According to r²SCAN+rVV10, the Tl2BiSbTe4 (01-18) surface [R-3m] has a surface energy of 0.31 J/m^2. At the r²SCAN+rVV10 level, the As4Se4 (021) surface [P21/c] shows a surface energy of 0.18 J/m^2. At the DFT-r2SCAN level, the (121) facet of FeCoB2 (iron cobalt boride) [Pmn21] shows a surface energy of 2.37 J/m^2. According to r²SCAN+rVV10, the (10-1) facet of AgTa2F12 (silver tantalum fluoride) [P-1] has a surface energy of 0.26 J/m^2. At the DFT-r2SCAN level, the (10-1) facet of ScMo2O6 (scandium molybdenum oxide) [P21/c] shows a surface energy of 1.02 J/m^2. According to r²SCAN+rVV10, the SiAs4Se8 (102) surface [P-4] has a surface energy of 0.26 J/m^2. According to DFT-r2SCAN, the NaCaMgAlSi4O12 (13-1) surface [C2] has a surface energy of 1.36 J/m^2. At the DFT-r2SCAN level, the (132) facet of Zr2Ni3Ga5 intermetallic [Cmc21] (nonmagnetic calculation) shows a surface energy of 1.59 J/m^2. At the DFT-r2SCAN level, the antiperovskite Y3TlC (100) surface shows a surface energy of 1.24 J/m^2. According to DFT-r2SCAN, the (10-10) facet of Y3AlN2 (yttrium aluminum nitride) [P63/mmc] has a surface energy of 1.08 J/m^2. According to DFT-r2SCAN, the (150) facet of Mn2ZnN (manganese zinc nitride) [Cmcm] has a surface energy of 1.00 J/m^2. According to r²SCAN+rVV10, the (100) surface of Rb2Sb4S7 [P-1] has a surface energy of 0.23 J/m^2.